{"formula": "the reaction Ni(CH2CHCH2)(Cp)* → Ni(Cp)* + CH2CHCH2* on Ni/Si-terminated NiSi(111) precovered with 4.3 I per nm²", "case": "1.16 nm² cell", "xc": "rev-vdW-DF2", "remark": "the layer rearranges into a higher form than its reference, and a lower one may exist", "length of the breaking Ni-C bond in the transition state [Å]": 2.52, "absolute value of the transition-state imaginary frequency, frozen slab [1/cm]": 68, "q_Bader(ads) at the TS [e]": -0.35, "ZPVE correction to the forward barrier height [eV]": -0.04}